| formula | space group | system | method | result |
|---|---|---|---|---|
| orthorhombic Ga7PAs2Sb4 | Imm2, No. 44 | - | r2SCAN | lattice constant a 4.180 Å; lattice constant b 4.183 Å; lattice constant c 41.18 Å |
| Zn6Ir2Mg | - | film with its surfaces parallel to the (11-20) planes, ~7 Å thick ({10-10} of the parent hexagonal lattice) | PBEsol | lattice constant a 4.998 Å; lattice constant b 6.826 Å; mean distance to the nearest neighbour 2.492 Å; height between the outermost atoms 6.103 Å |
| tetragonal UNCl | P4/nmm, No. 129 | N-site S (S(N)), 1 out of 8 | PBEsol | lattice constant a 3.907 Å; lattice constant c 6.862 Å; mean distance from the doped site to its 4 nearest neighbours 2.502 Å; change in volume per atom 3.282 % |
| monoclinic Al2GaCa2 | C2/m, No. 12 | - | r2SCAN | lattice constant a 10.94 Å; lattice constant b 4.479 Å; lattice constant c 11.09 Å; density 2.807 g/cm³; mean distance to the nearest neighbour 2.853 Å; β of the conventional cell 117.4 ° |
| orthorhombic Cu2YSi2 | Fmmm, No. 69 | - | r2SCAN | lattice constant a 5.602 Å; lattice constant b 5.607 Å; lattice constant c 9.918 Å; density 5.803 g/cm³; mean distance to the nearest neighbour 2.497 Å; mean distance from Y to its 16 nearest neighbours 3.106 Å |
| orthorhombic ZnPt2Rh | Cmmm, No. 65 | - | r2SCAN | lattice constant a 5.508 Å; lattice constant b 7.586 Å; lattice constant c 2.748 Å |
| ScIrGa2 | P21/m | Ta substituting for Sc, 1 in 8 | r2SCAN | lattice constant a 4.208 Å; lattice constant c 5.267 Å; mean distance from the doped site to its 13 nearest neighbours 3.008 Å; change in volume per atom -1.095 % |
| La2IrGe3 | P6/mmm | Hf substituting for La (next to 12 Ge), 1 in 8 | r2SCAN | lattice constant a 8.490 Å; lattice constant c 4.257 Å; mean distance from the doped site to its 12 nearest neighbours 3.217 Å; change in volume per atom -3.540 % |